{"formula": "free-standing (001) slab of monoclinic (P21/c) ZrO₂ with 6 cation layers", "case": "2×1 cell, bare, doped with 1 Sr for Zr and 1 O vacancy per 54 Å² cell, dopants in the middle layers", "xc": "r²SCAN on r²SCAN+rVV10 geometries", "remark": "not checked against measurements; the doped film is only metastable", "dissolution energy of rocksalt SrO with displaced host cations forming monoclinic ZrO₂ [eV per Sr]": 1.055, "magnitude of the doping-induced change in the vacuum-level step [eV]": 0.58}
{"formula": "I41/amd TiO₂ (anatase) as a freestanding (101) slab 6 cation layers thick", "case": "2×1 cell, bare, doped with 1 Sr for Ti and 1 O vacancy per 39 Å² cell, dopants in the outermost cation layer", "xc": "r²SCAN on r²SCAN+rVV10 geometries", "remark": "not checked against measurements; includes a lasting rearrangement of the host", "solution energy (taking up rock-salt SrO and giving off rutile TiO2) [eV per Sr]": -0.038, "dopant-induced shift in the vacuum-level step ΔE_vac (dopant side minus far side) [eV]": -2.03}
{"formula": "free-standing (-111) slab of monoclinic (P21/c) Hf₀.₅Zr₀.₅O₂ with 6 cation layers", "case": "Hf and Zr in alternate planes, with 2 H2O taken up on each face, doped with 1 Sr for Hf and 1 O vacancy per 44 Å² cell, dopants in the second cation layer at the face with the higher vacuum level before doping", "xc": "r²SCAN on r²SCAN+rVV10 geometries", "remark": "not checked against measurements", "dissolution energy of rocksalt SrO with displaced host cations forming monoclinic HfO₂ [eV per Sr]": 1.458}